First-principles data

Crystal, Space group, System, Theory, a-axis lattice thermal conductivity of a single 100 nm grain [W m⁻¹ K⁻¹], "Single-grain lattice thermal conductivity κl (b axis, 100 nm grain) [W m⁻¹ K⁻¹]", κL ∥ c (within one 100 nm grain) [W m⁻¹ K⁻¹]
jadeite (NaAlSi2O6), C2/c, at 600 K, r2SCAN, 3.3, 3.5, 5.2
Mg2NF, I41/amd, at 300 K, r2SCAN, 9.5, 9.5, 5.7